DFT results

compound; symmetry; case; functional; surface energy γ [J m⁻²]; experimental value
Au(111) surface; Fm-3m; 7.1 Å film; MACE-MPA-0 (machine-learned potential); 0.70; Au (fcc, Fm-3m): mean surface energy 1.4 J/m²